First-principles data

cubic Y2O3 (space group Ia-3)
functional: evGW@r2SCAN
calculated widest band gap in the vicinity of the Fermi level: 6.009 eV
calculated E_gap (HOMO-LUMO): 6.009 eV
measured: band gap 5.8 eV

TiFe2Al (space group Fm-3m), neutral aluminum on the iron site (AlFe), 32-atom cell, μ_i = μ_i(pure element)
functional: MACE-MPA-0 (machine-learned potential)
defect formation enthalpy ΔH_f: 0.4 eV

Y3CuAl3Si2 (space group P-62m)
functional: GGA-PBEsol
remark: without LO-TO splitting
highest optical phonon frequency at Γ: 311 cm^-1

ordered GaTeBr0.5I0.5 (space group Cm), neutral helium in an interstitial position (He_i), 36-atom cell, μ_i = μ_i(pure element)
functional: rVV10
defect formation enthalpy ΔH_f: 0.2 eV

ScIn2AlO6 (space group R3), tin dopant on an aluminum site (SnAl), 1-in-4 replacement
functional: LAK
calculated widest band gap in the vicinity of the Fermi level: 3.289 eV
calculated E_gap (HOMO-LUMO): 0.000 eV

SrIn2P2 (space group R-3m), (11-20) surface, 4.1 Å film
functional: SOGGA
remark: doubtful: it includes the strain energy of another functional's geometry
specific surface energy: 0.7 J/m²

La2GaAl4Si (space group Amm2)
functional: GGA-PBEsol
remark: doubtful
density of electronic states g(E) within roughly 0.4 eV on either side of the Fermi level: 0.326 states/eV per atom
energy of mixing ΔE_mix (reference states: La2GaAl5 and La2GaSi5, both in space group Amm2): -25.74 meV/atom

Ba3SiO5 (space group I4/mcm), tellurium dopant on a silicon site (TeSi), 1-in-4 replacement
functional: HISS
calculated widest band gap in the vicinity of the Fermi level: 4.236 eV
calculated E_gap (HOMO-LUMO): 4.236 eV

hexagonal PtSn, germanium dopant on a tin site (GeSn), Ge doping level: 6.25%
functional: optB88-vdW
density of electronic states g(E) within roughly 0.4 eV on either side of the Fermi level: 0.368 states/eV per atom

Mn2ZnC (space group P63/mmc), neutral manganese on the zinc site (MnZn), 32-site supercell
functional: r2SCAN+rVV10
density of electronic states g(E) within roughly 0.4 eV on either side of the Fermi level: 0.377 states/eV per atom
spin polarisation near the Fermi level: -35.24 %
total spin magnetic moment of the cell: 42.98 Bohr magnetons

Sr2Ca4La (space group P3m1)
functional: GGA-PBEsol
bulk modulus: 17 GPa

MnPt3Sb8 (space group R-3)
functional: GGA-PBEsol
remark: not the ground state
transverse wave speed c_T in a polycrystalline solid: 2.214 km/s
Debye temperature derived from elastic moduli: 261.0 K